TPSS predicts that Ag2TiSe3 (No. 44) (remark: doubtful) has a directionally averaged hole effective mass (harmonic mean) of 0.679 mₑ.
LDA gives CsZnSb (F-43m) an enthalpy of formation of 0.1 eV per atom.
PET-MAD-S 1.6 (machine-learned potential) gives CaGeF6 (No. 148) an enthalpy of formation of -3.3 eV per atom.
r2SCAN predicts that Al2Ga3P3Se3 (No. 6) has a V/N of 22 Å^3/atom.
r2SCAN+rVV10 predicts that NbPt2Ni (No. 12) has a V/N of 14 Å^3/atom.
PET-OMAD-S (machine-learned potential) gives ZrRhNiCu (No. 47) (+1.5% strain applied along the [001] axis) a strain energy of 2.025 meV per atom and a uniaxial stress (tension positive) of 3.118 GPa.
MACE-MPA-0 (machine-learned potential) gives Nb3Mo3PtAl (R3) an enthalpy of formation of -0.3 eV per atom.
MVS predicts that MgLaAgP2 (No. 156) has a conduction-band effective mass of 0.58 mₑ.
r2SCAN predicts that Cs2NaAlH6 (No. 225) has a static relative permittivity of 9.
HSE06 predicts that MoIrGeSi (No. 99) has a wavenumber of the lowest-lying optical phonon at the Brillouin zone centre (negative if imaginary) of 46.28 cm^-1.
LDA gives FeCoAl2 (Fm-3m) (at 10 GPa) a V/N of 11 Å^3/atom.
r2SCAN gives Be2CuScTe4 (No. 121) a calculated smallest direct gap of 1.737 eV.
PBEsol gives Li6YLuAs4 (C2/m) (+3% biaxial strain in the (100) plane) (remark: without LO-TO splitting) a highest optical phonon frequency at Γ of 434 cm^-1.
PET-OMat-S (machine-learned potential) gives HfRuVN3 (Imm2) a V/N of 11 Å^3/atom.
PBEsol predicts that NaLi2BiI6 (No. 146) (-1.5% (0001) biaxial strain) has a V/N of 34 Å^3/atom.
HSE06 predicts that EuAgSeF (No. 129) has an enthalpy of formation of -2.2 eV per atom.